O vacancy in the near-interface region of Al-doped HfO₂/SiO₂ on Si(001), 0.8 Å into the amorphous SiO2 from interface 2, the first interface of SiO2 with HfO2, total charge 0, reaction: Si-Si + H2 → Si-H + H-Si | HSE06 (remark: one path at one site in one model; an end point may not be fully relaxed; may include a change elsewhere in the stack; the path dips below its end; not checked against measurements) | energy of the final state relative to the neutral site alone and H2 in the gas 0.01 eV
an O vacancy near the interface of amorphous Al2O3 on SnO(001), 2.7 Å into the amorphous Al2O3 from interface 1, total charge 0, reaction: the O vacancy + H2 → 2 H on its cations | HISS (remark: one path at one site in one model; the products have a lower arrangement; not checked against measurements) | energy of the final state relative to the neutral site alone and H2 in the gas -1.21 eV